First-principles data

| crystal | system | method | remark | result |
|---|---|---|---|---|
| dissociation of adsorbed HCHO into CH<sub>2</sub>* and O* on Si-terminated C54 TiSi<sub>2</sub>(111) | - | rev-vdW-DF2 | not checked against measurements | reaction energy (each species adsorbed separately) -1.03 eV |
| loss of one H atom from adsorbed N(CH<sub>3</sub>)<sub>2</sub> to the surface, forming CH<sub>3</sub>NCH<sub>2</sub>* and H*, on Al-terminated CuAl<sub>2</sub>(001) (θ phase) | - | rev-vdW-DF2 | not checked against measurements | reaction energy (each species adsorbed separately) -0.22 eV |
| bare Ir(111) | reaction C5H5* → C5H4* + H* (ligand's decomposition on a metal; following CpH → C5H5* + H), 1.02 nm² cell | RPBE//r2SCAN+rVV10 | not checked against measurements | reaction energy 0.86 eV; reaction energy (to the product, at the best site found) 0.88 eV |
| dissociation step *CCC → *C2 + *C on the (211) facet of Rh | - | rev-vdW-DF2 | not checked against measurements | reaction energy (each species adsorbed separately) -0.97 eV |
| CH<sub>3</sub>O(ads) → HCHO(ads) + H(ads) on CoAl(110) with mixed Al/Co termination | - | RPBE//rev-vdW-DF2 | not checked against measurements | reaction energy (each species adsorbed separately) -0.02 eV |
| 0.25 ML O(hcp)/Ru(0001) in the (2×2) phase | reaction RuO4 → RuO3* + O*, 1.01 nm² supercell | optB88-vdW//r2SCAN+rVV10 | not checked against measurements | reaction energy (from the separated reactants to the adsorbed products) -2.97 eV |
| Si-rich a-SiN:H with 13 at.% H (Si<sub>52</sub>N<sub>56</sub>H<sub>16</sub> model) | reaction Si-H + H2O → Si-OH + H2 of one molecule with one Si-H bond, lowest-lying among such bonds considered | r2SCAN on r2SCAN+rVV10 geometries | the same calculation in r2SCAN+rVV10 missed its lab check on reaction energies; the glass is a bond-switching model | reaction energy (from the free gas and the empty glass, with the by-product removed to the gas, negative if favourable) -1.26 eV |
| the reaction COH* → CO* + H* on N/Ti-terminated TiN(100) | - | r2SCAN+rVV10//rev-vdW-DF2 | not checked against measurements | reaction energy (each species adsorbed separately) -0.86 eV |